Computed values

compound & space group & case & functional & remark & result & measured \\
\hline
LaIrNiAs2 & Cmme & Cu-on-Ni substitution, 1 in 6 & PBE & - & lattice parameter a 6.168 Å; unit-cell edge length b 6.173 Å; unit-cell parameter c 9.747 Å; mean dopant-site bond length (CN = 4) 2.542 Å; change in average atomic volume 0.546 % & - \\
ordered Sn0.25Ge0.75 & P-4m2 & neutral Li interstitial, 32-atom cell, Sn-rich & PBEsol & doubtful: it includes the strain energy of another functional's geometry & formation energy E_f -0.32 eV & - \\
silver subfluoride (Ag2F) & P-3m1 & (11-20) surface, 5.9 Å film & r2SCAN & - & work function 4.62 eV & - \\
NbMoReS6 & Cm & freestanding sheet, 3 layers & LDA & doubtful & VBM depth below vacuum 5.39 eV & - \\
NaO3Cl & P21/m & - & revTPSS & doubtful: it includes the strain energy of another functional's geometry & formation enthalpy -0.61 eV per atom & NaO3Cl (P213): formation enthalpy -0.735 eV/atom \\
wurtzite GaAs & P63mc & (11-20) surface, 8.0 Å film & PBEsol & - & surface energy per unit area 0.59 J/m2 & GaAs (F-43m): surface energy 0.76 J/m² ((110) face, fracture surface energy) \\
FeCoNi2B2 & Fmm2 & (1 1 0) surface plane, 3.6 Å film & PBEsol & - & net magnetization 0.67 μB per atom & - \\
Ga3P2Sb & I-4m2 & - & PBEsol & - & lattice parameter a 4.004 Å; unit-cell parameter c 16.96 Å & - \\
hexagonal Na3Sb & - & (0001) surface plane, 14.2 Å film & WC & doubtful: it includes the strain energy of another functional's geometry & surface energy per unit area 0.28 J/m2 & - \\
CdAu3P6 & C2 & - & SevenNet-l3i5 (machine-learned potential) & - & volume per atom 20.2 Å3/atom & - \\
In4Te2SeS & Pm & freestanding sheet, 1 layer & HSE06@PBE & - & theoretical Eg^dir 1.598 eV & - \\
WRh3 & P6_3/mmc & (0001) surface plane, 4.3 Å film & BLYP & - & work function 4.80 eV & - \\
HgCd3S3Se & P3m1 & neutral Cd vacancy (next to 4 S), 32-atom cell & HSE06 & doubtful: the moment doesn't fit the electron count, so bands are partly filled on this k-mesh & theoretical widest DOS gap near the Fermi level EF 1.217 eV; theoretical gap between the highest occupied and lowest unoccupied levels 0.000 eV; net spin magnetic moment per cell 1 μB; largest single-site spin moment (m_max) 0.219 μB & - \\
Fe2PtPd & Pmmm & - & PBE & - & mean density of states in a window of roughly ±0.2 eV centred on EF 0.630 states/eV per atom; average Fermi velocity 4.544 10⁵ m/s; spin polarization P close to the Fermi level -49.61 %; largest single-site spin moment (m_max) 2.912 μB & - \\
ZnCd2WN4 & Pc & - & r2SCAN & - & D_calc 7.703 g/cm^3; average nearest-neighbor distance 1.991 Å; lattice parameter a 5.613 Å; unit-cell edge length b 5.884 Å; unit-cell parameter c 8.878 Å; cell angle beta (conventional cell) 128.8 ° & - \\
Cd3In & Immm & (010) surface, 11.1 Å film & PBEsol & - & surface energy per unit area 0.34 J/m2 & - \\
ordered ZnS0.5Se0.5 & R3m & (11-20) surface plane, 3.9 Å film & LDA & - & VBM depth below vacuum 5.97 eV & - \\
thortveitite-type In2Ge2O7 & C2/m & (1 1 0) surface plane, 5.2 Å film & HSE06@PBE & - & theoretical Eg^dir 3.540 eV & bulk In2Ge2O7 (C2/m): band gap 4.43 eV \\
Ti2NCl & P-6m2 & (11-20) surface plane, 7.5 Å film & PBE & - & surface energy per unit area 0.91 J/m2 & - \\
ordered GaP0.4As0.6 & Imm2 & - & PET-OMAD-S+D3(BJ) (machine-learned potential) & - & θD^el 339.0 K & - \\
SnGe2N4 & P21/m & - & MACE-MPA-0+D3(BJ) (machine-learned potential) & - & formation enthalpy -0.08 eV per atom & - \\
AlBN2 & P-4m2 & Zn-on-Al substitution, 1 in 8 & PBE & doubtful: the moment doesn't fit the electron count, so bands are partly filled on this k-mesh & net spin magnetic moment per cell 0.753 μB; largest single-site spin moment (m_max) 0.089 μB & - \\
TaTi3Si4 & Pmmm & - & r2SCAN & - & formation enthalpy -0.45 eV per atom & - \\
Sn3PtSe8 & C2/m & - & LDA & - & electron effective mass m* 0.33 m_0 & - \\